ωB97M-V/C-PCM//B3LYP-D4 gives the conversion of Si(NH<sub>2</sub>)<sub>3</sub>(OSiF<sub>3</sub>) and H<sub>2</sub>O to Si(OH)(NH<sub>2</sub>)<sub>3</sub> and SiF<sub>3</sub>(OH) in an aqueous medium (in pure water, 1 M undissociated molecules, continuum solvation only) (remark: checked against only a few measurements) a ΔG of reaction (25 °C) of 10.2 kJ mol⁻¹.
r2SCAN-D4/SMD//B3LYP-D4 gives the aqueous reaction HF + H15FSi10 (SMILES F[SiH]1[SiH]2[SiH2][SiH]3[SiH2][SiH]([SiH2]2)[SiH2][SiH]1[SiH2]3) → H16F2Si10 (SMILES F[SiH](F)[SiH]1[SiH2][SiH]2[SiH2][SiH2][SiH2][SiH]([SiH2]2)[SiH2]1) (in pure water, 1 M undissociated molecules, continuum solvation only) (remark: checked against only a few measurements; the continuum hydrates HF too weakly) a ΔG of reaction (25 °C) of -86.3 kJ mol⁻¹.
ωB97M-V/SMD//B3LYP-D4 predicts that the conversion of Si(OH)<sub>2</sub>(NH<sub>2</sub>)<sub>2</sub> and H<sub>2</sub>O to NH<sub>3</sub> and Si(OH)<sub>3</sub>(NH<sub>2</sub>) in an aqueous medium (in pure water, 1 M undissociated molecules, continuum solvation only) (remark: checked against only a few measurements) has a ΔG of reaction (25 °C) of -47.7 kJ mol⁻¹ and an electronic energy of reaction of -37.2 kJ mol⁻¹.
DLPNO-CCSD(T)/CBS//B3LYP-D4 plus ωB97M-V/SMD solvation predicts that the conversion of Br<sub>2</sub> and In(OH)<sub>2</sub>(NH<sub>2</sub>)(H<sub>2</sub>O) to NH<sub>2</sub>Br and InBr(OH)<sub>2</sub>(H<sub>2</sub>O) in an aqueous medium (in pure water, 1 M undissociated molecules, continuum solvation only) (remark: checked against only a few measurements) has a ΔG of reaction (25 °C) of -18.3 kJ mol⁻¹.
PBE0-D3(BJ)/SMD//B3LYP-D4 predicts that the conversion of HF and GaCl<sub>2</sub>(AsH<sub>2</sub>)(H<sub>2</sub>O) to AsH<sub>3</sub> and GaFCl<sub>2</sub>(H<sub>2</sub>O) in an aqueous medium (in pure water, 1 M undissociated molecules, continuum solvation only) (remark: checked against only a few measurements; the continuum hydrates HF too weakly) has a ΔG of reaction (25 °C) of -19.8 kJ mol⁻¹.
PBE0-D3(BJ)/SMD//B3LYP-D4 predicts that the conversion of HCl and Si(OH)<sub>2</sub>(GeH<sub>3</sub>)<sub>2</sub> to SiCl(OH)<sub>2</sub>(GeH<sub>3</sub>) and GeH<sub>4</sub> in an aqueous medium (in pure water, 1 M undissociated molecules, continuum solvation only) (remark: checked against only a few measurements) has a ΔG of reaction (25 °C) of -94.7 kJ mol⁻¹.
LC-ωPBE-D3(BJ)/SMD//B3LYP-D4 predicts that the conversion of H<sub>2</sub>O<sub>2</sub> and Ge(OH)<sub>2</sub>(OGeH<sub>3</sub>)<sub>2</sub> to Ge(OH)<sub>2</sub>(OOH)(OGeH<sub>3</sub>) and GeH<sub>3</sub>(OH) in an aqueous medium (in pure water, 1 M undissociated molecules, continuum solvation only) (remark: checked against only a few measurements) has a ΔG of reaction (25 °C) of 19.6 kJ mol⁻¹.
ωB97M-V/C-PCM//B3LYP-D4 gives the solution-phase process Si(NH<sub>2</sub>)<sub>3</sub>(N(SiH<sub>3</sub>)<sub>2</sub>) + H<sub>2</sub>O<sub>2</sub> → Si(NH<sub>2</sub>)<sub>3</sub>(OOH) + SiH<sub>3</sub>(NHSiH<sub>3</sub>) (solvent: water) (in pure water, 1 M undissociated molecules, continuum solvation only) (remark: checked against only a few measurements) a ΔG of reaction (25 °C) of -28.6 kJ mol⁻¹.
PBE0-D3(BJ)/SMD//B3LYP-D4 gives the conversion of H<sub>2</sub>O and SiH(GeH<sub>3</sub>)<sub>2</sub>(SiH<sub>3</sub>) to Si(OH)(GeH<sub>3</sub>)<sub>2</sub>(SiH<sub>3</sub>) and H<sub>2</sub> in an aqueous medium (in pure water, 1 M undissociated molecules, continuum solvation only) (remark: checked against only a few measurements) a ΔG of reaction (25 °C) of -30.3 kJ mol⁻¹.
r2SCAN-D4/SMD//B3LYP-D4 predicts that the aqueous reaction HBr + Al(OH)2(NHAl(OH)2(H2O))(H2O) → Al(OH)2(NH2)(H2O) + AlBr(OH)2(H2O) (undissociated molecules at 1 mol/L in pure water, no explicit solvent) (remark: checked against only a few measurements) has a ΔG of reaction (25 °C) of -67.1 kJ mol⁻¹.
LC-ωPBE-D3(BJ)/SMD//B3LYP-D4 gives the aqueous reaction SiF(OSiH3)3 + NH2OH → SiF(ONH2)(OSiH3)2 + SiH3(OH) (undissociated molecules at 1 mol/L in pure water, no explicit solvent) (remark: checked against only a few measurements) a ΔG of reaction (25 °C) of 24.5 kJ mol⁻¹.
LC-ωPBE-D3(BJ)/SMD//B3LYP-D4 predicts that the aq. reaction forming V(O)(OH)<sub>3</sub> plus V(O)(OH)<sub>2</sub>(OOH) from H<sub>2</sub>O<sub>2</sub> plus V(O)(OH)<sub>2</sub>(OV(O)(OH)<sub>2</sub>) (in pure water, 1 M undissociated molecules, continuum solvation only) (remark: checked against only a few measurements) has a ΔG of reaction (25 °C) of 10.3 kJ mol⁻¹.